{"compound": "monoclinic PtTeCl₂", "space_group": "P2₁/m, #11", "system": "Bi_Pt center, sublattice concentration 1/8", "method": "rVV10", "energy of substitution [eV]": 0.1}
{"compound": "Zn3GaO4", "space_group": "I-42m", "system": "Co substituting for Ga, 1 in 4", "method": "PBEsol", "energy of substitution [eV]": 1.5}
{"compound": "Ga5Al3N5P3", "space_group": "P3m1", "system": "Si substituting for Ga (site 4 of 5), 1 in 15", "method": "PET-MAD-S 1.6 (machine-learned potential)", "energy of substitution [eV]": -0.4}
{"compound": "L12 Pd₃Sn", "space_group": "Pm3̄m, #221", "system": "Ga_Sn center, sublattice concentration 1/8", "method": "r²SCAN+rVV10", "energy of substitution [eV]": 0.3}
{"compound": "monoclinic Rb₂Po₃", "space_group": "Cc, #9", "system": "Cs_Rb center (site 2 of 2), sublattice concentration 1/12", "method": "r²SCAN+D3(BJ)-ATM+SOC", "remark": "doubtful: it includes the strain energy of another functional's geometry", "energy of substitution [eV]": -0.1}
{"compound": "monoclinic PtTa₂S₆", "space_group": "C2/m, #12", "system": "Se_S center (site 2 of 3), sublattice concentration 1/18", "method": "MACE-MPA-0 (machine-learned potential)", "remark": "doubtful: it includes the strain energy of another functional's geometry", "energy of substitution [eV]": 0.2}
{"compound": "zinc blende boron monophosphide", "system": "Sb_B center, sublattice concentration 1/27", "method": "SevenNet-0 (machine-learned potential)", "energy of substitution [eV]": 3.1}
{"compound": "Pb4SSe3", "space_group": "Imm2", "system": "Ga substituting for Pb (site 2 of 3), 1 in 16", "method": "HSE06", "remark": "doubtful: it includes the strain energy of another functional's geometry", "energy of substitution [eV]": 1.0}
{"compound": "antiferroelectric sodium cyanide", "space_group": "Pmmn, #59", "system": "O_N center, sublattice concentration 1/16", "method": "HSE06", "energy of substitution [eV]": -0.1}
{"compound": "rhombohedral Mg₂ScNbO₆", "space_group": "R3, #146", "system": "P_O center (site 1 of 2), sublattice concentration 1/24", "method": "SevenNet-l3i5 (machine-learned potential)", "energy of substitution [eV]": 6.7}
{"compound": "M'-gadolinium orthotantalate", "system": "Cr_Ta center, sublattice concentration 1/4", "method": "HSE06", "remark": "doubtful: it includes the strain energy of another functional's geometry", "energy of substitution [eV]": 5.8}
{"compound": "orthorhombic silver aluminium oxide (AgAlO₂)", "space_group": "Pna2₁, #33", "system": "Ta_Ag center, sublattice concentration 1/8", "method": "PET-OMAD-S (machine-learned potential)", "energy of substitution [eV]": 0.0}
{"compound": "α-gadolinium(III) sulfide", "system": "As_S center (site 3 of 3), sublattice concentration 1/24", "method": "HSE06", "remark": "doubtful: it includes the strain energy of another functional's geometry", "energy of substitution [eV]": 2.8}
{"compound": "monoclinic ordered Mg₀.₅Zn₀.₅Se₀.₂₅Te₀.₇₅", "space_group": "Pm, #6", "system": "Bi_Se center, sublattice concentration 1/4", "method": "r2SCAN", "energy of substitution [eV]": 2.5}
{"compound": "3R-silver indium oxide", "system": "Re_In center, sublattice concentration 1/7", "method": "LDA", "remark": "doubtful: it includes the strain energy of another functional's geometry", "energy of substitution [eV]": 2.5}
{"compound": "hexagonal Ag₆InSn", "space_group": "P6̄m2, #187", "system": "Sb_Sn center, sublattice concentration 1/6", "method": "optPBE-vdW", "energy of substitution [eV]": 0.2}
{"compound": "GdIr2Si2", "space_group": "I4/mmm", "system": "Ga substituting for Si, 1 in 10", "method": "HSE06", "remark": "not the ground state", "energy of substitution [eV]": 0.7}
{"compound": "tetragonal iron trigallide (FeGa₃)", "space_group": "P4₂/mnm, #136", "system": "Li_Fe center, sublattice concentration 1/8", "method": "r2SCAN", "remark": "doubtful", "energy of substitution [eV]": 1.3}
{"compound": "C14 HfMn₂", "space_group": "P6₃/mmc, #194", "system": "Ti_Hf center, sublattice concentration 1/12", "method": "PBEsol", "remark": "doubtful: the cells may be in different spin or electronic states, so their differences needn't come from the stated change", "energy of substitution [eV]": 0.0}
{"compound": "β-YF3-type ytterbium(III) fluoride", "system": "Br_F center (2-fold site), sublattice concentration 1/24", "method": "r2SCAN", "energy of substitution [eV]": 5.1}
{"compound": "rhombohedral CaCu₃S₃", "space_group": "R3̄, #148", "system": "Sc_Ca center, sublattice concentration 1/8", "method": "r2SCAN", "energy of substitution [eV]": -0.4}
{"compound": "tetragonal Ca₂PdZn₄Si₃", "space_group": "P4̄m2, #115", "system": "Au_Zn center (site 3 of 3), sublattice concentration 1/12", "method": "HSE06", "energy of substitution [eV]": -0.3}
{"compound": "rhombohedral Sc₂BiSe", "space_group": "R3̄m, #166", "system": "Ta_Sc center, sublattice concentration 1/14", "method": "HSE06", "energy of substitution [eV]": 3.1}
{"compound": "monoclinic MgSc₃Ni₈", "space_group": "Cm, #8", "system": "Pd_Ni center (site 1 of 4), sublattice concentration 1/24", "method": "SevenNet-0 (machine-learned potential)", "energy of substitution [eV]": -0.4}
{"compound": "tetragonal tungsten hemiboride (W₂B)", "space_group": "I4/mcm, #140", "system": "Ge_W center, sublattice concentration 1/16", "method": "r2SCAN", "energy of substitution [eV]": 2.2}
{"compound": "tetragonal Ti₃RuPd₄", "space_group": "P4/mmm, #123", "system": "Pt_Pd center (next to 8 Pd, 1 Ru and 5 Ti), sublattice concentration 1/16", "method": "r2SCAN", "energy of substitution [eV]": -0.6}
{"compound": "YHBrI", "space_group": "P-6m2", "system": "La substituting for Y (site 2 of 2), 1 in 8", "method": "optB88-vdW", "remark": "doubtful: it includes the strain energy of another functional's geometry", "energy of substitution [eV]": 0.0}
{"compound": "tetragonal La₂Ni₃MnGe₄", "space_group": "P4̄m2, #115", "system": "In_Ge center (site 1 of 3), sublattice concentration 1/16", "method": "PBEsol", "energy of substitution [eV]": 1.0}
{"compound": "orthorhombic CuRhSiS₄", "space_group": "Imma, #74", "system": "Pb_Rh center, sublattice concentration 1/4", "method": "BLYP", "remark": "doubtful: it includes the strain energy of another functional's geometry", "energy of substitution [eV]": 2.5}
{"compound": "hexagonal TiMoAlN", "space_group": "P6₃mc, #186", "system": "Sb_Mo center, sublattice concentration 1/8", "method": "r2SCAN", "energy of substitution [eV]": 3.9}
{"compound": "filled beta-Mn-type Mo₃Ni₂N", "system": "C_N center, sublattice concentration 1/4", "method": "HSE06", "energy of substitution [eV]": 1.1}
{"compound": "trigonal Hf₃Zr₃IrSb₂", "space_group": "P31m, #157", "system": "Mn_Zr center, sublattice concentration 1/9", "method": "r²SCAN+rVV10", "remark": "doubtful: it includes the strain energy of another functional's geometry", "energy of substitution [eV]": 1.7}